Computed values

With LAK on r2SCAN geometries, we obtain for amorphous In-Zn oxide (In:Zn = 1:1) (defect-free) (remark: such values missed their lab check, which had only other elements; a learned potential made the glass) a mean size of the quadrupole coupling C_Q of ¹¹⁵In (mean over 4 quenched samples) of 200 MHz, a mean size of the quadrupole coupling C_Q of ¹¹⁵In (lowest of 4 quenched samples) of 195 MHz, a mean size of the quadrupole coupling C_Q of ¹¹⁵In (highest of 4 quenched samples) of 203 MHz and a scatter (1σ) of the mean size of the quadrupole coupling C_Q of ¹¹⁵In (over 4 quenched samples) of 4 MHz. Calculations on the dissociation of adsorbed CH₃CHCHC into adsorbed CH₃CCHC and H on Rh(111) with harmonic transition-state theory on optB88-vdW//rev-vdW-DF2 (remark: the same calculation in rev-vdW-DF2 missed its lab check on barriers) yield a log10 of the forward rate constant in s⁻¹ (200 °C) of 7.4, a log10 of the forward rate constant in s⁻¹ (300 °C) of 8.5, a log10 of the forward rate constant in s⁻¹ (400 °C) of 9.2 and a log10 of the backward rate constant in s⁻¹ (300 °C, per site at unit coverages) of 8.0. Calculations on the gas-phase dissociative ionization e⁻ + SiEt(OMe)2 → SiEt(OMe) + OCH3⁺ (rearranged) + 2 e⁻ with r2SCAN-D4//ωB97X-D3(BJ) (remark: not checked against measurements) yield a thermochemical threshold energy at 0 K of 10.86 eV. With HSE06-D3(BJ)//r2SCAN+rVV10, we obtain for the reaction O-H* + MoO2Cl2 → O-MoO2Cl* + HCl at a full inhibitor layer of 1,3-diisopropylimidazol-2-ylidene (bound by IiPr → IiPr*; 0.9 per nm²) on OH-terminated amorphous Al₂O₃ (7.2 OH nm⁻²) (1.11 nm² surface unit cell) (remark: not checked against measurements; one patch of a glass that a learned potential made; the slab has a lower form) a transition-state energy (relative to the separated reactants) of -1.09 eV, an activation barrier (from the adsorbed state) of 0.79 eV, a reaction energy (from the separated reactants to the adsorbed products) of -1.87 eV and a reaction energy (from the separated reactants to the separated products) of -1.17 eV. With r2SCAN ΔSCF on r2SCAN+rVV10 geometries, we obtain for a surface Ni atom (bonded to 4 Si, and to As of the adsorbate; 0.1 Å above the adsorbate-free surface's top heavy atom) beside reacted AsH3 (split into AsH (on Ni and Si) and 2 × H (on Si)) on pristine NiSi(010) in the Pnma setting with b as the smallest lattice parameter (surface concentration Γ = 0.89 nm⁻²) (remark: its lab check passed, but had no case like this; the thin slab distorts; the surface is metastable, as it has a lower form; other products may be lower) a core-level Ni 2p3/2 binding-energy shift (relative to the substrate's own line) of -0.65 eV, an initial-state part of the Ni 2p3/2 shift (relative to the substrate's own line) of -0.64 eV and a final-state (screening) part of the Ni 2p3/2 shift (relative to the substrate's own line) of -0.01 eV. With transition-state theory on HSE06-D3(BJ)//r2SCAN+rVV10, we obtain for the etch step CH3Cl(g) → CH3 (on 1 O and 1 Sr) + Cl (on 2 Sr) (CH3Cl breaking its C-Cl bond) on bare (001) face of tetragonal-phase SrTiO₃, terminated by a SrO plane (surface unit cell of 1.21 nm²) (remark: not checked against measurements) a log10 of the rate of crossing the barrier in s⁻¹ (from the gas at 1 Torr, per free site, 25 °C) of -10.0, a log10 of the rate of crossing the barrier in s⁻¹ (from the gas at 1 Torr, per free site, 250 °C) of -4.8, a log10 of the rate of crossing the barrier in s⁻¹ (from the gas at 1 Torr, per free site, 600 °C) of -1.8, a log10 of the rate constant of crossing the barrier in s⁻¹ (from the adsorbed state, 25 °C) of -8.3, a log10 of the rate constant of crossing the barrier in s⁻¹ (from the adsorbed state, 250 °C) of 0.5 and a log10 of the rate constant of crossing the barrier in s⁻¹ (from the adsorbed state, 600 °C) of 5.2. Calculations on MoCl5 adsorbed on a full inhibitor layer of aniline (bound by aniline → C6H6N* + H*; 4.5 per nm²) on clean C54-TiSi₂(001) (1.57 nm² surface unit cell) with rev-vdW-DF2//r2SCAN+rVV10 (remark: not checked against measurements; the adsorbed precursor is ionized, so this holds only at about one per cell; the slab has a lower form) yield a molecular adsorption energy (negative if bound) of -0.81 eV. Calculations on BHCl(ads) on Mo(110) with RPBE//rev-vdW-DF2 (remark: the same calculation in rev-vdW-DF2 missed its lab check) yield a formation energy (against BH3(g), HCl(g) and H2(g)) of -2.33 eV. Calculations on a Sb_N center in beta-Si₃N₄ in P6₃/m (charge -3, spin 1/2, on the N site with 3 Si at a mean 1.74 Å, about C1 symmetry, nucleus: Si with 2 N at 1.78 to 1.79 Å, 1 Sb at 2.39 Å and 1 Si at 2.40 Å, 2.39 Å from the atom with the most spin) with PBEsol on HSE06 geometries (remark: this charge is never the stable one; the isotropic part lacks core polarization) yield an isotropic ²⁹Si hyperfine coupling a of -114 MHz and an axial ²⁹Si hyperfine coupling b (A∥ = a + 2b) of -6.39 MHz. With PBE0-D3(BJ)/SMD//B3LYP-D4, we obtain for the aqueous cleavage of the Si-N bond of Si(OH)3-NHSiH3 (a cluster model of silicon nitride) by HO2⁻ (keeping its O-O bond) (plus 3 explicit H2O, etchant conc. 1 M, proceeding associatively) (remark: this method missed its lab check; in ωB97M-V/SMD it lies below a neighboring minimum, so is no barrier from that side) a Gibbs energy of the fourth transition state relative to the separated reactants (Si-N breaks, 25 °C) of 20.0 kJ/mol. Calculations on an In atom (bonded to 6 O at 2.11 to 2.53 Å) in a-In-Ga-O (cation ratio In:Ga = 3:1) (defect-free quenched configuration #4) with r²SCAN (remark: such values missed their lab check, which had only other elements; a learned potential made the glass) yield a quadrupole coupling C_Q of ¹¹⁵In of 245 MHz and a field-gradient asymmetry η of 0.50. Calculations on aqueous-phase scission of the indium–nitrogen bond in InCl₂(H₂O)-NH₂ (a molecular model for InN) by HF (with 3 extra explicit water molecules and 1 M etchant, route where the new group first attaches to the metal) with ωB97M-V/C-PCM//B3LYP-D4 (remark: this method missed its lab check; includes the metal's uptake of water; the metal may hold too few waters) yield a Gibbs energy of the reactant complex relative to the separated reactants (25 °C) of -43.3 kJ/mol, a Gibbs energy of the first transition state relative to the separated reactants (In-F forms, 25 °C) of -1.9 kJ/mol, a Gibbs energy of the intermediate relative to the separated reactants (with the bond whole and a new group other than water on the metal, 25 °C) of -54.0 kJ/mol, a Gibbs energy of the second transition state relative to the separated reactants (In-N breaks, 25 °C) of 10.9 kJ/mol and a Gibbs energy of the product complex relative to the separated reactants (25 °C) of -21.1 kJ/mol.